crystal; symmetry; theory; result
Y6BSe5; C2/m; r2SCAN; "wavelength (dip in reflectance) 500 nm; reflectance (dip in reflectance) 18 %"
alpha-BeCl₂; Ibam; r2SCAN+rVV10; "electron density of states mass 0.62 m_e; effective density of conduction states at 300 K 1.2e+19 per cm³; distance to the next conduction band 0.28 eV; hole mass 3.6 m_e; hole density of states mass 6.1 m_e; effective density of valence states at 300 K 3.8e+20 per cm³"